We ran r2SCAN+rVV10 on a single Cr adatom on Rh(100) (remark: the program warned about an electronic state; functionals disagree on its spin) and found that its nearest Rh neighbor distance in the transition-state geometry of the most favorable hop is 2.41 angstrom, its hTS of the easiest hop (zero at the clean surface's outermost atom) is 1.96 angstrom, its q_Bader at the saddle point of the easiest hop is 0.68 e and its absolute Hirshfeld spin moment of the adatom at the saddle point of the easiest hop is 4.16 Bohr magnetons.